Calculated properties

crystal; symmetry; system; functional; cell volume per atom [Å^3/atom]
AgTlSSe; I212121; -; PET-OMat-S (machine-learned potential); 28
LaCoSi; I41md; -; rev-vdW-DF2; 20
Ti5Al2; C2/m; at a pressure of 3 GPa; PET-OMAD-S (machine-learned potential); 16
ZrTiCu; I4mm; -; DFT-LDA; 16